La2MgGeO6 (No. 148), element: O, temperature: 1200, vacancies: 4; PET-MAD corrected by r²SCAN+U, by classical dynamics; log10 of the O tracer diffusion coefficient (or its upper bound) at 1200 K with 4% O vacancies, from MD with a DFT-corrected potential: -6.08 cm²/s; base-10 logarithm of the oxygen ion conductivity (or its upper limit) at 1200 K with 4% vacancies on the oxygen sublattice from molecular dynamics using a DFT-corrected interatomic potential: -0.56 S/cm; E_a for O diffusion (4% O-site vacancies, DFT-corrected MLIP-MD): 0.48 eV